a single Sb adatom at an A step (with a square microfacet) of Ag(111)
functional: transition-state theory on r2SCAN+rVV10
remark: this method missed its lab check on barriers; only a scale, as the barrier is under 3 kT
Γ_hop per path on the terrace at 100 °C: 1.5e+11 s⁻¹
Γ_hop per path on the terrace at 250 °C: 3e+11 s⁻¹
Γ_hop per path on the terrace at 400 °C: 4.5e+11 s⁻¹

zinc blende AlN with Be on 4.17% of the cation sites and Ti on 4.17% of the cation sites, stress-free, one quasi-random Al44Be2Ti2N48 cell
functional: r2SCAN+rVV10
effective number of nearest neighbors of Al: 4.0
average bond length l_av of Al: 1.889 Å
effective number of nearest neighbors of Ti: 4.0
average bond length l_av of Ti: 1.911 Å
effective number of nearest neighbors of Be: 3.8
average bond length l_av of Be: 1.827 Å